First-principles data

Ta3W2Ni4 (P4/mmm) by r²SCAN -> ρ$_{calc}$ 14.94 g/cm3, energy above the convex hull of competing phases 16 meV/atom, E$_{coh}$ 6.73 eV atom⁻¹, DOS at E$_{F}$ 0.40 per eV per atom
RuBi2 (Pnnm), (101) surface by r²SCAN+rVV10 -> work function φ 4.46 eV
NbNi2Pd (I4/mmm) by r²SCAN+rVV10 -> K$_{0}$ 230 GPa
Cu2Cd5GaS8 (P-42m) by r²SCAN -> shear modulus G 18 GPa, Young modulus 50 GPa
W18O53(O2) (P-1) by r²SCAN -> volume per atom 13.8 Å³ per atom
Nb$_{2}$S (C2/m, No. 12) by r²SCAN+D4 -> ρ$_{calc}$ 6.88 g/cm3, energy above the convex hull of competing phases 20 meV/atom, DOS at E$_{F}$ 0.55 per eV per atom
KLi$_{9}$Ba$_{17}$Sc$_{9}$Ge$_{12}$Si$_{6}$ (Pmm2, No. 25) by r²SCAN+rVV10 -> ρ$_{calc}$ 4.27 g/cm3, energy above the convex hull of competing phases 32 meV/atom, E$_{coh}$ 3.76 eV atom⁻¹, DOS at E$_{F}$ 0.31 per eV per atom
BaGd2NiO5 (Immm) by HSE06 -> calculated E$_{g}$ (direct) 3.79 eV
monoclinic ZnWO$_{4}$ (010) surface by r²SCAN -> E$_{surf}$ 0.47 J/m^2
InGa$_{3}$Te$_{4}$ (P3m1, No. 156) by HSE06 -> calculated E$_{g}$ (direct) 1.23 eV, calculated E$_{gap}$ with SO coupling 0.76 eV
LuAlO$_{3}$ perovskite by PBE0 -> ΔE$_{f}$ -3.45 eV atom⁻¹
AgGaOS (P2$_{1}$/c, No. 14) by HSE06 -> calculated electronic band gap 1.81 eV
La$_{4}$NiBi$_{2}$ (213) surface (I$\bar{4}$2d, No. 122), non-spin-polarized by GGA-PBEsol -> E$_{surf}$ 0.87 J/m^2
Ba$_{7}$Ru$_{8}$O$_{32}$ (P1, No. 1) by r²SCAN+U -> ρ$_{calc}$ 4.59 g/cm3, energy above the convex hull of competing phases 69 meV/atom, DOS at E$_{F}$ 0.20 per eV per atom
Ni(IO$_{3}$)$_{2}$ (Pa$\bar{3}$, No. 205) by r²SCAN+U -> volume per atom 16.6 Å³ per atom
Co$_{2}$HfGa (210) surface (Fm$\bar{3}$m, No. 225) by r²SCAN -> E$_{surf}$ 2.53 J/m^2
ScTi2Ru4Bi (I4/mmm) by GGA-PBEsol -> ΔE$_{f}$ -0.43 eV atom⁻¹
MgS$_{5}$Cl$_{4}$ (P1, No. 1) by HSE06 -> calculated E$_{g}$ (direct) 3.30 eV
SnGeSe$_{2}$ (Pmc2$_{1}$, No. 26) by vdW-DF3-opt2 -> volume per atom 25.1 Å³ per atom
Lu$_{2}$MgPtO$_{6}$ (P2$_{1}$/c, No. 14) by TASK -> calculated difference between the minimum direct gap and the fundamental gap with the TASK functional 0.01 eV
monoclinic CsTa5W2Si14N28 (Pm) by r²SCAN -> net spin moment 0.00 μ_B/atom
Cd$_{2}$Si$_{2}$SbAs$_{3}$ (Pc, No. 7) by HSE06 -> calculated electronic band gap 1.40 eV
KPt4Ge12 (Im-3), (100) surface by r²SCAN -> work function φ 4.37 eV
IrPS (Pca2$_{1}$, No. 29) by HSE06 -> calculated E$_{g}$ (direct) 3.34 eV
TiSbTe (Immm, No. 71) by r²SCAN -> ρ$_{calc}$ 7.05 g/cm3, energy above the convex hull of competing phases 38 meV/atom, E$_{coh}$ 3.75 eV atom⁻¹, DOS at E$_{F}$ 0.15 per eV per atom
K$_{2}$Ba$_{2}$Te$_{3}$ (I2$_{1}$3, No. 199) by r²SCAN+rVV10 -> ρ$_{calc}$ 4.40 g/cm3, energy above the convex hull of competing phases 37 meV/atom, E$_{coh}$ 3.66 eV atom⁻¹
Na$_{3}$Cu$_{4}$O$_{8}$ (20$\bar{1}$) surface (P$\bar{1}$, No. 2), slab: large by r²SCAN -> fluorine adsorption energy calculated with the r²SCAN functional 1.65 eV
K$_{3}$VO$_{4}$ (P2$_{1}$3, No. 198) by r²SCAN -> net spin moment 0.00 μ_B/atom
wolframite-type MgWO$_{4}$ (010) surface by r²SCAN -> ionisation energy 7.31 eV
Zr$_{8}$GeSi$_{7}$ (Cm, No. 8) by r²SCAN -> ΔE$_{f}$ -0.96 eV atom⁻¹
ZnUO$_{4}$ (P2$_{1}$/c, No. 14) by r²SCAN -> shear modulus G 45 GPa, Young modulus 121 GPa
Ir$_{2}$InGa (P4/mmm, No. 123) by r²SCAN -> calculated electronic band gap 0.00 eV